Computed values

At the DFT-r2SCAN level, Ba6Sr4V6O25(0001) [P3, No. 143] (remark: may be polar) shows a surface formation energy of 0.63 J/m2. According to DFT-r2SCAN, calcite-type scandium orthoborate(01-12) has a surface formation energy of 1.13 J/m2. At the r2SCAN+rVV10 level, the (101) surface of NaGeSi2As3 [Pnma] shows a surface formation energy of 0.24 J/m2. According to DFT-r2SCAN, Ca2GaAlO5(110) [Ima2, No. 46] (remark: may be polar) has a surface formation energy of 1.98 J/m2. At the DFT-r2SCAN level, V2MnB2(201) [P4/mbm, No. 127] (treated as non-magnetic) shows a surface formation energy of 3.45 J/m2. According to r2SCAN+rVV10, monoclinic Sr2CaWO6(010) (remark: perhaps lowered by a distortion) has a surface formation energy of 1.30 J/m2. At the DFT-r2SCAN level, the (20-21) surface of YCuAl [P-62m] shows a surface formation energy of 1.44 J/m2. According to DFT-r2SCAN, KBaWN3(010) [Cmce, No. 64] has a surface formation energy of 0.36 J/m2. According to DFT-r2SCAN, spinel disodium molybdate(100) (alternative slab cut) (remark: may be polar) has a surface formation energy of 1.38 J/m2. According to DFT-r2SCAN, the (10-10) surface of CuZr2N3 [P63/mmc] has a surface formation energy of 1.51 J/m2. At the DFT-r2SCAN level, SrLa3Al2Ir2O12(10-11) [R-3, No. 148] shows a surface formation energy of 1.60 J/m2. At the DFT-r2SCAN level, MgPt4Ga(116) [I4/mmm, No. 139] shows a surface formation energy of 1.39 J/m2.